Calculated properties

gaseous SiMe(NC4H8), name: methyl(pyrrolidino)silicon
functional: binary-encounter-Bethe (BEB) theory on Hartree-Fock orbitals with an ωB97M-V threshold
remark: not checked against measurements
total EI cross section (8 eV): 0.0358 Å²
total EI cross section (10 eV): 0.714 Å²
total EI cross section (12 eV): 1.56 Å²
total EI cross section (15 eV): 3.22 Å²
total EI cross section (20 eV): 7.17 Å²
total EI cross section (30 eV): 12.9 Å²

Hf(MeCp)2Me(OMe) adsorbed on Si0.5Ge0.5(100)-(2×1), with one H on each dimer atom, coverage 0.41 per nm², intact
functional: HSE06-D3//r2SCAN+rVV10
remark: not checked against measurements; one random arrangement of the alloy
adsorption energy (negative if bound): -0.82 eV

bare W(110) slab, reaction SiMe3(OMe) → C4H11OSi* + H* (by C-H scission; SiMe3(OMe) = methoxytrimethylsilane), 1.13 nm² cell, gas at 10 Pa
functional: transition-state theory on optB88-vdW//r2SCAN+rVV10
remark: r2SCAN+rVV10 missed its lab check on sticking probabilities; assumes that the H is carried off
log10 of the net rate per site in s⁻¹ at 150 °C, for this reaction in the absence of competing ones: 4.2
log10 of the net rate per site in s⁻¹ at 250 °C, for this reaction in the absence of competing ones: 3.3
log10 of the net rate per site in s⁻¹ at 350 °C, for this reaction in the absence of competing ones: 2.6
log10 of the net rate per site in s⁻¹ at 450 °C, for this reaction in the absence of competing ones: 2.1

wurtzite ZnO in P6_3mc, substitutional carbon impurity at the oxygen site, charge +1, spin 3/2, about C3v symmetry, nucleus: Zn with 3 O at 1.93 Å and 1 C at 2.17 Å, 2.17 Å from the atom with the most spin
functional: PBEsol on HSE06 geometries
remark: this charge is never the stable one
⁶⁷Zn quadrupolar coupling constant CQ: 33.4 MHz
net unpaired spin inside the atomic Voronoi polyhedron: 0.119 electrons

180° wall between polar domains on the (11-20) plane of wurtzite CdS, the armchair inversion boundary, at -3% biaxial strain across the polar axis
functional: r²SCAN
remark: not checked against measurements
DW energy: 152.4 mJ/m²
domain-wall motion barrier per unit wall area: 127.1 mJ/m²
polarisation change across the domain wall: 117.2 μC/cm2

H2SO4-assisted Si(OH)3-NHSiH3 + H2O reaction (aqueous Si–N cleavage, silicon nitride cluster model), 3 further explicit waters, etchant at 1 mol/L, its parts already together, associative path
functional: LC-ωPBE-D3(BJ)/SMD//B3LYP-D4
remark: this method missed its lab check
Gibbs free energy of the reactant complex relative to the separated reactants at 25 °C: 19.6 kJ/mol
relative Gibbs energy of the intermediate adduct (25 °C, separated reactants taken as zero): 2.9 kJ/mol
ΔG‡ of the second TS (Si–N scission with H transfer, 25 °C) measured from the separated reactants: 28.3 kJ/mol
ΔG of the product complex vs. separated reactants (25 °C): -33.2 kJ/mol

neutral Te atom interacting with a neutral Lu atom in vacuum, lowest electronic state found, relative to the separate atoms
functional: scalar-relativistic ωB97M-V
remark: not checked against measurements
interatomic potential at 0.4 Å: 8122.1 eV
interatomic potential at 0.45 Å: 5579.9 eV
interatomic potential at 0.5 Å: 3953.0 eV
interatomic potential at 0.6 Å: 2141.8 eV
interatomic potential at 0.7 Å: 1224.0 eV
interatomic potential at 0.8 Å: 721.2 eV

Si3N4 glass, one He atom, at one cell's bottleneck, in a ring of 4 Si and 4 N atoms, centred 1.75 Å from the nearest atom of the undisturbed glass, closest contact He to N 1.98 Å
functional: transition-state theory on r2SCAN+rVV10
remark: not checked against measurements; a learned potential made the glass; uncertain by an order of magnitude or more; a real film may be far more permeable
decadic logarithm of the gas permeability coefficient in mol·m⁻¹·s⁻¹·Pa⁻¹ for that cell at infinite dilution and 25 °C: -51.2
decadic logarithm of the gas permeability coefficient in mol·m⁻¹·s⁻¹·Pa⁻¹ for that cell at infinite dilution and 200 °C: -37.1
decadic logarithm of the gas permeability coefficient in mol·m⁻¹·s⁻¹·Pa⁻¹ for that cell at infinite dilution and 400 °C: -30.0
decadic logarithm of the gas permeability coefficient in mol·m⁻¹·s⁻¹·Pa⁻¹ for that cell at infinite dilution and 900 °C: -22.8

SiH2Br2_ads → SiHBr2_ads + H_ads on silicon-terminated Mo3Si(110)
functional: harmonic transition-state theory on RPBE//rev-vdW-DF2
remark: it probably has a faster way to split
log10 kf(200 °C) in s⁻¹: 9.3
log10 kf(300 °C) in s⁻¹: 10.0
log10 kf(400 °C) in s⁻¹: 10.6
common logarithm of the rate constant of the back reaction in s⁻¹ per site, at 300 °C and unit coverages: 13.1
log10 of the fraction of gas-phase collisions with the surface that lead to reaction at 300 °C: -0.4

hydroxylated hexagonal La2O3(0001), with 10.0 OH per nm², C atom (in C2H5S; bonded to 3 H and C) of reacted EtSH (split into C2H5S (on La) and H (on O)), coverage 0.83 per nm²
functional: r2SCAN+rVV10
remark: one of several forms of this termination; the surface is metastable, as it has a lower form; other products may be lower
shortest C–H bond length: 1.09 angstrom
maximum bond distance r_max(C–H): 1.10 angstrom
internuclear distance of the carbon-carbon bond: 1.52 angstrom
vertical distance above the highest heavy atom of the adsorbate-free surface: 2.0 angstrom

an O vacancy with added Cl near the interface of amorphous HfO2 on amorphous In2O3, 1.3 Å into the amorphous In2O3 from interface 1
functional: HISS
remark: one site in one model; a nearby site is lower; a lower state of another sort isn't counted; a lower structure may be missing; not checked against measurements
energy required to remove the Cl atom to a free atom, with the Fermi level at the VBM of amorphous In2O3: -1.31 eV
E_bind of Cl (isolated-atom reference, positive = stable against loss of the atom), EF at mid-gap of amorphous In2O3: 0.17 eV
energy released on binding a free Cl atom, with the Fermi level at the conduction-band minimum of amorphous In2O3: 1.65 eV

bare W(110) versus amorphous Si3N4 with 4.3 NH2 and 4.3 NH per nm², initial uptake of HfCl4 after the inhibitor benzotriazole (100 Pa; a layer with a one-molecule gap in each cell wherever it stays), precursor at 10 Pa
functional: transition-state theory on optB88-vdW//r2SCAN+rVV10 (no better than guessing on published processes)
remark: r2SCAN+rVV10 missed its lab check on sticking probabilities; first steps on ideal surfaces, not a film's selectivity; one patch of a glass that a learned potential made; the limits are for a further step that takes 1 s or no time; the slab has a lower form; this approach missed its lab check on selectivity; uptake on Si3N4 is rough; uptake on W(110) may be too high
log10 uptake-rate ratio, W(110) over Si3N4, at 150 °C (lower bound): 0.0
log10 uptake-rate ratio, W(110) over Si3N4, at 250 °C (lower bound): 0.3
log10 uptake-rate ratio, W(110) over Si3N4, at 350 °C (lower bound): 0.9
upper limit of log10 of the uptake rate on W(110) over that on Si3N4 at 150 °C: 4.5
upper limit of log10 of the uptake rate on W(110) over that on Si3N4 at 250 °C: 4.3
upper limit of log10 of the uptake rate on W(110) over that on Si3N4 at 350 °C: 4.3

the reaction Al(C2H5)3* → Al(C2H5)2* + C2H5* on Al-terminated RuAl(100)
functional: harmonic transition-state theory on r2SCAN+rVV10//rev-vdW-DF2
remark: the same calculation in rev-vdW-DF2 missed its lab check on barriers
log10 kf(200 °C) in s⁻¹: 3.7
log10 kf(300 °C) in s⁻¹: 5.4
log10 kf(400 °C) in s⁻¹: 6.6
common logarithm of the rate constant of the back reaction in s⁻¹ per site, at 300 °C and unit coverages: 8.4
log10 of the fraction of gas-phase collisions with the surface that lead to reaction at 300 °C: 0.0

4H-SiC in P6_3mc, substitutional niobium impurity at the silicon site, 4H polytype, quasi-cubic (k) Si site, charge +1
functional: GGA-PBEsol
remark: from a small supercell, whose images affect the defect strongly
on-site IFC of Nb (softest axis): 24.7 eV/Å²
on-site force constant of Nb along the intermediate principal axis: 30.3 eV/Å²
on-site spring constant k_max of niobium in the direction of greatest stiffness: 30.3 eV/Å²

gaseous InBr3(C2H4), name: tribromo(ethylene)indium
functional: r2SCAN-D4//ωB97X-D3(BJ)
remark: not checked against measurements
vertical ionization energy: 9.64 eV
IP_ad: 9.37 eV
vertical electron affinity: 0.77 eV
electron affinity E(optimized neutral) − E(optimized anion): 2.21 eV
anion vertical electron detachment energy (VEDE): 3.28 eV

Ru(0001) with a quarter monolayer of atomic oxygen adsorbed at hcp hollows in a (2×2) arrangement, Sn atom (bonded to O of the surface) of reacted SnCl4 (split into Cl3Sn (on O and Ru) and Cl (on Ru)), coverage 0.99 per nm²
functional: r2SCAN+rVV10
remark: other products may be lower
tin–oxygen bond distance to the surface: 2.06 angstrom
vertical distance above the highest heavy atom of the adsorbate-free surface: 2.0 angstrom